According to DD-r2SCAN, Bi replacing Ga (Bi_Ga) in beta-gallium oxide [C2/m] (gallium site having 6 oxygen neighbours, mean distance 2.00 Å, excess of spin-up over spin-down worth 0 μB at charge +2 and 1 μB at charge +1) (remark: such barriers missed their lab check, and real ones can be far lower) has a Marcus barrier for electron capture in charge state +2 of 0.43 eV.
At the r2SCAN level, H at an interstitial site (Hᵢ) in θ-alumina [C2/m] (total spin moment of 1 μB in the 0 charge state and 0 μB in the -1 charge state) (remark: one charge is never the lowest (negative U); such barriers missed their lab check, and real ones can be far lower) shows a Marcus barrier for electron capture in charge state 0 of 0.06 eV and an activation barrier for capture of a hole at charge -1, Marcus model of 0.00 eV.
According to HISS, the H-B pair (Hᵢ–B_C) in diamond (carbon) (total spin moment of 0 μB in the 0 charge state and 1 μB in the -1 charge state) (remark: the pair isn't bound at some charges; one vibration describes it poorly; from an extrapolated curve; such barriers missed their lab check, and real ones can be far lower) has a Marcus barrier for electron capture in charge state 0 of 0.12 eV.
At the DD-r2SCAN level, Ti replacing Zr (Ti_Zr) in monoclinic zirconia [P2₁/c] (total spin moment of 0 μB in the 0 charge state and 1 μB in the -1 charge state) (remark: the host also self-traps holes; such barriers missed their lab check, and real ones can be far lower) shows an activation barrier for capture of a hole at charge -1, Marcus model of 2.02 eV.
At the r2SCAN level, antisite O on the N sublattice (O_N) in sinoite (disilicon dinitride oxide) (M_tot = 0 μ_B at q = -1, M_tot = 1 μ_B at q = -2, metastable state at q = -2) (remark: one charge is never the lowest (negative U); one charge would lose its carrier to a band; from an extrapolated curve; such barriers missed their lab check, and real ones can be far lower) shows a Marcus barrier for electron capture in charge state -1 of 0.54 eV.
At the HISS level, the vacancy-Mg pair (V_In–Mg_In) in bixbyite indium oxide [Ia3̄] (6-fold O-coordinated In site (mean distance 2.18 Å) and 6-fold O-coordinated In site (mean distance 2.19 Å), total magnetic moment 3 μB for q = +1 and 2 μB for q = 0) (remark: the same atoms are lower as another defect; such barriers missed their lab check, and real ones can be far lower) shows a Marcus barrier for electron capture in charge state +1 of 0.24 eV.
According to HSE06, the vacancy-S pair (V_O–S_O) in monoclinic hafnium oxide [P2₁/c] (3-fold Hf-coordinated O site (mean distance 2.08 Å) and 3-fold Hf-coordinated O site (mean distance 2.08 Å), total magnetic moment 0 μB for q = 0 and 1 μB for q = -1, metastable configuration for q = 0) (remark: one charge is never the lowest (negative U); from an extrapolated curve; such barriers missed their lab check, and real ones can be far lower) has a Marcus barrier for electron capture in charge state 0 of 0.06 eV.
At the HSE06 level, N at an interstitial site (Nᵢ) in HfZrO₄ (HZO) [Pc] (total spin moment of 0 μB in the -1 charge state and 1 μB in the -2 charge state) (remark: one charge is never the lowest (negative U); the carrier changes its orbital on the way; from an extrapolated curve; such barriers missed their lab check, and real ones can be far lower) shows a Marcus barrier for electron capture in charge state -1 of 0.23 eV.
According to HSE06, a complex of vanadium at an interstitial site and a substitutional Au impurity in Si (silicon) (total spin moment of 1 μB in the +1 charge state and 2 μB in the 0 charge state) (remark: may be a broken-symmetry spin state; such barriers missed their lab check, and real ones can be far lower) has an activation barrier for capture of a hole at charge 0, Marcus model of 0.14 eV.
According to HISS, Tc on Ti's site in rutile TiO2 [P42/mnm] (net spin 3 μB at charge -2 and 4 μB at charge -3) (remark: a lower electronic state was found; the carrier changes its orbital on the way; depends on the cell's size; the host also self-traps holes; such barriers missed their lab check, and real ones can be far lower) has an activation barrier for capture of a hole at charge -3, Marcus model of 1.29 eV.
According to r2SCAN, the H-O pair (Hᵢ–O_C) in 4H-silicon carbide (at a hexagonal (h) C lattice site, total spin moment 0 μB in the +3 charge state and 1 μB in the +2 charge state) (remark: one charge is never the lowest (negative U); the pair isn't bound at some charges; other motions may carry the capture; the carrier moves to other atoms on the way, and a lower barrier may exist; one vibration describes it poorly; such barriers missed their lab check, and real ones can be far lower) has a Marcus barrier for electron capture in charge state +3 of 0.20 eV.
At the HSE06 level, Ca on Al's site next to a vacancy of Al in wurtzite AlN [P63mc] (net spin 0 μB at charge 0 and 1 μB at charge -1) (remark: a lower electronic state was found; such barriers missed their lab check, and real ones can be far lower) shows a Marcus barrier for electron capture in charge state 0 of 1.28 eV, a classical hole-capture energy barrier from the crossing of the configuration-coordinate curves, initial charge -1 of 0.40 eV and an activation barrier for capture of a hole at charge -1, Marcus model of 0.20 eV.